DFT results

crystal  space group  system  theory  result
In2Cd2AuRh  P4mm  1 + 1 superlattice  r2SCAN meta-GGA  electronic density of states near the Fermi level (within about 0.4 eV) 0.467 states/eV per atom
Mn4ZrLa  F-43m  1 + 1 superlattice  DFT (PBEsol)  electronic density of states near the Fermi level (within about 0.4 eV) 1.214 states/eV per atom; spin polarisation near the Fermi level 11.73 %; largest on-site spin moment 1.766 μB; magnetocrystalline anisotropy energy (positive for an easy axis) 0.000 meV/atom; E_MCA/V (easy axis positive) 0.000 MJ/m³; M_orb for the most magnetic atomic species -0.010 μB